First-principles data

1. Al3Co4Ti (I4/mmm): SOGGA density of states within about 0.2 eV of the Fermi level 0.648 states/eV per atom, spin polarisation near the Fermi level 41.26 %, largest spin moment on one atom 0.250 μB
2. La3Sb2Se (P-3m1): GGA-PBEsol density of states within about 0.2 eV of the Fermi level 0.368 states/eV per atom, shear modulus (Hill average) 33.85 GPa, Young's modulus (Hill average) 86.08 GPa, elastic constant C11 106.3 GPa, elastic constant C12 33.54 GPa, elastic constant C13 49.71 GPa
3. Ga2NAs (R3m), under 3 GPa: HISS density of states within about 0.2 eV of the Fermi level 0.071 states/eV per atom
4. ScYC (P2/m), +1.6% uniaxial strain parallel to [010]: HISS+SOC density of states within about 0.2 eV of the Fermi level 0.299 states/eV per atom, energy relative to the unstrained cell 2.821 meV/atom, uniaxial stress, positive in tension 2.865 GPa
5. C40 tantalum disilicide (P6422): r²SCAN density of states within about 0.2 eV of the Fermi level 0.330 states/eV per atom
6. Ba2Zn2SiGe (P-6m2): mBEEF density of states within about 0.2 eV of the Fermi level 0.206 states/eV per atom
7. gallium(III) phosphide (P-6m2): TASK density of states within about 0.2 eV of the Fermi level 0.322 states/eV per atom, mean Fermi velocity 12.09 10⁵ m/s
8. Mn6N (P-31m), -0.8% isotropic strain within the (0001) plane: HSE density of states within about 0.2 eV of the Fermi level 0.621 states/eV per atom, energy relative to the unstrained cell 1.758 meV/atom, mean in-plane stress, positive in tension -3.704 GPa
9. Pd7Ti (Fm-3m), -1.5% isotropic strain within the (001) plane: GGA-PBEsol density of states within about 0.2 eV of the Fermi level 1.079 states/eV per atom, energy relative to the unstrained cell 3.956 meV/atom, mean in-plane stress, positive in tension -3.178 GPa
10. NbTa2B4 (Immm), lattice parameters set to Ta2VB4 values: GGA-PBEsol density of states within about 0.2 eV of the Fermi level 0.256 states/eV per atom
11. TaRhAl (Imma), on the lattice of TaCuAl: DFT-LDA density of states within about 0.2 eV of the Fermi level 0.981 states/eV per atom
12. Sn2La (Fd-3m), lattice parameters set to LaIn2 values: GGA-PBEsol density of states within about 0.2 eV of the Fermi level 0.767 states/eV per atom, Drude plasma energy (mean over directions) 4.832 eV, resistivity times mean free path, ρλ (mean over directions) 13.21 10⁻¹⁶ Ω m²